PbSi4Ge5 (I-4m2) by GFN1-xTB (tight binding) => shear modulus (Hill average) 31.78 GPa, Young's modulus (Hill average) 82.66 GPa, elastic constant C11 117.4 GPa, elastic constant C12 35.54 GPa, elastic constant C13 53.43 GPa